Q: What does DFT-r2SCAN give for the (100) surface of Si3As2H6 (I213) (remark: perhaps lowered by a distortion)?
A: The E$_{surf}$ is 0.34 J/m².